DD-PBE0 on HSE06 geometries gives B on C's site next to interstitial C in 4H-SiC (space group P63mc) (4H polytype, charge 0, spin 1/2, on the quasi-cubic site of C, about Cs symmetry, nucleus: C with 1 B at 1.39 Å and 2 Si at 1.77 Å, with the most spin) (remark: this charge is never the stable one) a carbon-13 contact hyperfine coupling of 55.5 MHz, a dipolar part of the ¹³C hyperfine interaction, (A∥ − A_iso)/2 of 42.9 MHz and a net spin within the atom's Voronoi cell of 0.439 electrons.